Computed values

Fe5Co4Pt in P4/mmm, #123 was studied in PET-OMat-S (machine-learned potential), where its heat of formation equals -0.1 eV/atom.

Within GW (G₀W₀@PBE), In4Se3S in Pm, #6 is found to have a calculated smallest valence-to-conduction band gap at the same k-point of 0.978 eV.

ZrPtSe4 in P2/m (-1.5% uniaxial strain along [100]) was studied in PBE0, where its calculated electronic band gap equals 0.9 eV.

Within PET-MAD-S 1.6 (machine-learned potential), Ruddlesden-Popper Sr2ZrO4 in I4/mmm, #139 is found to have an average volume per atom of 15 Å³ per atom.